First-principles data

[r2SCAN+rVV10] C2H4O2N2 [P21/c]: modulus of rigidity = 12.6 GPa, elastic modulus = 32.1 GPa, Poisson's ratio = 0.27, density = 1.71 g cm⁻³, bulk modulus (K) = 18.9 GPa, universal anisotropy index (5G_V/G_R + K_V/K_R − 6) = 5.1
[r2SCAN] BiCa6O8 [Fm-3m]: modulus of rigidity = 64.0 GPa, elastic modulus = 158 GPa, Poisson's ratio = 0.24, density = 4.29 g cm⁻³, bulk modulus (K) = 99.8 GPa, universal anisotropy index (5G_V/G_R + K_V/K_R − 6) = 0.00
[r2SCAN+U] Cr3NiO24S6 [R3]: modulus of rigidity = 41.1 GPa, elastic modulus = 101 GPa, Poisson's ratio = 0.23, density = 3.12 g cm⁻³, bulk modulus (K) = 61.0 GPa, universal anisotropy index (5G_V/G_R + K_V/K_R − 6) = 0.38
[r2SCAN] Mo2Ta3 [I4/mmm]: modulus of rigidity = 62.9 GPa, elastic modulus = 173 GPa, Poisson's ratio = 0.37, density = 14.4 g cm⁻³, bulk modulus (K) = 230 GPa, universal anisotropy index (5G_V/G_R + K_V/K_R − 6) = 0.67
[r2SCAN] Cl11CsNb4 [Pmma]: modulus of rigidity = 13.3 GPa, elastic modulus = 33.2 GPa, Poisson's ratio = 0.25, density = 3.79 g cm⁻³, bulk modulus (K) = 16.4 GPa, universal anisotropy index (5G_V/G_R + K_V/K_R − 6) = 4.6
[r2SCAN] NiSc4Si8 [Pmm2]: modulus of rigidity = 77.2 GPa, elastic modulus = 184 GPa, Poisson's ratio = 0.19, density = 3.64 g cm⁻³, bulk modulus (K) = 96.2 GPa, universal anisotropy index (5G_V/G_R + K_V/K_R − 6) = 0.38
[r2SCAN] r-Al2Ti: modulus of rigidity = 90.0 GPa, elastic modulus = 215 GPa, Poisson's ratio = 0.20, density = 3.59 g cm⁻³, bulk modulus (K) = 118 GPa, universal anisotropy index (5G_V/G_R + K_V/K_R − 6) = 0.11 [expt.: density 3.512 g/cm³ (X-ray density)]
[r2SCAN+rVV10] Hf3Te4 [C2/m]: modulus of rigidity = 40.6 GPa, elastic modulus = 102 GPa, Poisson's ratio = 0.26, density = 9.45 g cm⁻³, bulk modulus (K) = 70.5 GPa, universal anisotropy index (5G_V/G_R + K_V/K_R − 6) = 0.80
[r2SCAN] Er2Mo3Si4 [P21/c]: modulus of rigidity = 108 GPa, elastic modulus = 267 GPa, Poisson's ratio = 0.24, density = 8.23 g cm⁻³, bulk modulus (K) = 170 GPa, universal anisotropy index (5G_V/G_R + K_V/K_R − 6) = 0.08
[r2SCAN] Ni3CuO [Pm-3m]: modulus of rigidity = 61.2 GPa, elastic modulus = 165 GPa, Poisson's ratio = 0.34, density = 8.09 g cm⁻³, bulk modulus (K) = 176 GPa, universal anisotropy index (5G_V/G_R + K_V/K_R − 6) = 0.73
[r2SCAN+rVV10] AsLa4PS2 [P2/m]: modulus of rigidity = 46.0 GPa, elastic modulus = 116 GPa, Poisson's ratio = 0.26, density = 5.60 g cm⁻³, bulk modulus (K) = 80.2 GPa, universal anisotropy index (5G_V/G_R + K_V/K_R − 6) = 1.3
[r2SCAN+rVV10] IrLa6S2Se3 [C2/m]: modulus of rigidity = 35.8 GPa, elastic modulus = 92.8 GPa, Poisson's ratio = 0.30, density = 6.77 g cm⁻³, bulk modulus (K) = 75.5 GPa, universal anisotropy index (5G_V/G_R + K_V/K_R − 6) = 0.97
[r2SCAN] C5Nb5Ti [C2/m]: modulus of rigidity = 170 GPa, elastic modulus = 422 GPa, Poisson's ratio = 0.24, density = 7.26 g cm⁻³, bulk modulus (K) = 269 GPa, universal anisotropy index (5G_V/G_R + K_V/K_R − 6) = 0.18
[r2SCAN] Al4Co5Si [P4/mmm]: modulus of rigidity = 119 GPa, elastic modulus = 298 GPa, Poisson's ratio = 0.25, density = 6.42 g cm⁻³, bulk modulus (K) = 201 GPa, universal anisotropy index (5G_V/G_R + K_V/K_R − 6) = 0.54
[r2SCAN] CaIn4LaRh2 [Amm2]: modulus of rigidity = 29.3 GPa, elastic modulus = 78.1 GPa, Poisson's ratio = 0.33, density = 7.72 g cm⁻³, bulk modulus (K) = 77.4 GPa, universal anisotropy index (5G_V/G_R + K_V/K_R − 6) = 1.6
[r2SCAN] IrMg2Sr [Cmcm]: modulus of rigidity = 27.8 GPa, elastic modulus = 69.7 GPa, Poisson's ratio = 0.25, density = 5.64 g cm⁻³, bulk modulus (K) = 45.6 GPa, universal anisotropy index (5G_V/G_R + K_V/K_R − 6) = 0.42
[r2SCAN] CuV9 [Cmmm]: modulus of rigidity = 24.2 GPa, elastic modulus = 69.6 GPa, Poisson's ratio = 0.44, density = 6.63 g cm⁻³, bulk modulus (K) = 189 GPa, universal anisotropy index (5G_V/G_R + K_V/K_R − 6) = 28
[r2SCAN] CrIn3Ti4 [P4/mmm]: modulus of rigidity = 54.0 GPa, elastic modulus = 139 GPa, Poisson's ratio = 0.29, density = 6.87 g cm⁻³, bulk modulus (K) = 109 GPa, universal anisotropy index (5G_V/G_R + K_V/K_R − 6) = 1.4
[r2SCAN] CsBePO4 [Pnma]: modulus of rigidity = 45.1 GPa, elastic modulus = 112 GPa, Poisson's ratio = 0.25, density = 3.96 g cm⁻³, bulk modulus (K) = 62.9 GPa, universal anisotropy index (5G_V/G_R + K_V/K_R − 6) = 1.3
[r2SCAN] Cu10S13Te4 [Cm]: modulus of rigidity = 22.2 GPa, elastic modulus = 57.1 GPa, Poisson's ratio = 0.29, density = 4.76 g cm⁻³, bulk modulus (K) = 43.4 GPa, universal anisotropy index (5G_V/G_R + K_V/K_R − 6) = 0.65
[r2SCAN] ordered Hf0.5Ti0.5Mn [P4/mmm]: modulus of rigidity = 39.5 GPa, elastic modulus = 101 GPa, Poisson's ratio = 0.28, density = 8.53 g cm⁻³, bulk modulus (K) = 76.1 GPa, universal anisotropy index (5G_V/G_R + K_V/K_R − 6) = 0.86
[r2SCAN] ordered Sr0.5Ca0.5Sn [Pmc21]: modulus of rigidity = 24.2 GPa, elastic modulus = 59.8 GPa, Poisson's ratio = 0.24, density = 4.63 g cm⁻³, bulk modulus (K) = 37.5 GPa, universal anisotropy index (5G_V/G_R + K_V/K_R − 6) = 0.22
[r2SCAN+rVV10] Bi2CaHf [R-3m]: modulus of rigidity = 32.9 GPa, elastic modulus = 82.4 GPa, Poisson's ratio = 0.25, density = 9.02 g cm⁻³, bulk modulus (K) = 56.0 GPa, universal anisotropy index (5G_V/G_R + K_V/K_R − 6) = 1.4
[r2SCAN] BaCa2LaNi [P4/mmm]: modulus of rigidity = 14.9 GPa, elastic modulus = 37.4 GPa, Poisson's ratio = 0.25, density = 3.70 g cm⁻³, bulk modulus (K) = 24.9 GPa, universal anisotropy index (5G_V/G_R + K_V/K_R − 6) = 0.66
[r2SCAN] GaMgPdSr [R3m]: modulus of rigidity = 20.3 GPa, elastic modulus = 53.0 GPa, Poisson's ratio = 0.31, density = 4.82 g cm⁻³, bulk modulus (K) = 44.0 GPa, universal anisotropy index (5G_V/G_R + K_V/K_R − 6) = 1.2
[r2SCAN] Y3Cu2In [P4/mmm]: modulus of rigidity = 34.3 GPa, elastic modulus = 88.4 GPa, Poisson's ratio = 0.29, density = 6.20 g cm⁻³, bulk modulus (K) = 69.8 GPa, universal anisotropy index (5G_V/G_R + K_V/K_R − 6) = 0.25
[r2SCAN] RuAsSe [P21]: modulus of rigidity = 99.6 GPa, elastic modulus = 244 GPa, Poisson's ratio = 0.22, density = 7.96 g cm⁻³, bulk modulus (K) = 146 GPa, universal anisotropy index (5G_V/G_R + K_V/K_R − 6) = 0.34 [expt.: RuAsSe (arsenopyrite type, P21/c): density 8.11 g/cm³ (298 K, X-ray density)]
[r2SCAN] Al2CaO7Sb2 [R32]: modulus of rigidity = 29.4 GPa, elastic modulus = 77.2 GPa, Poisson's ratio = 0.31, density = 4.10 g cm⁻³, bulk modulus (K) = 66.9 GPa, universal anisotropy index (5G_V/G_R + K_V/K_R − 6) = 1.3
[r2SCAN] ordered BaGe0.5Si0.5 [Amm2]: modulus of rigidity = 20.6 GPa, elastic modulus = 51.3 GPa, Poisson's ratio = 0.25, density = 4.82 g cm⁻³, bulk modulus (K) = 33.3 GPa, universal anisotropy index (5G_V/G_R + K_V/K_R − 6) = 1.3
[r2SCAN] Ba2H5Ir [I4mm]: modulus of rigidity = 19.5 GPa, elastic modulus = 50.2 GPa, Poisson's ratio = 0.28, density = 5.98 g cm⁻³, bulk modulus (K) = 38.6 GPa, universal anisotropy index (5G_V/G_R + K_V/K_R − 6) = 0.37
[r2SCAN] Bi6MgO7(PO4)2 [C2]: modulus of rigidity = 28.3 GPa, elastic modulus = 72.3 GPa, Poisson's ratio = 0.28, density = 7.58 g cm⁻³, bulk modulus (K) = 52.8 GPa, universal anisotropy index (5G_V/G_R + K_V/K_R − 6) = 1.1
[r2SCAN] AsLuPt [P63/mmc]: modulus of rigidity = 44.2 GPa, elastic modulus = 119 GPa, Poisson's ratio = 0.35, density = 12.8 g cm⁻³, bulk modulus (K) = 120 GPa, universal anisotropy index (5G_V/G_R + K_V/K_R − 6) = 0.65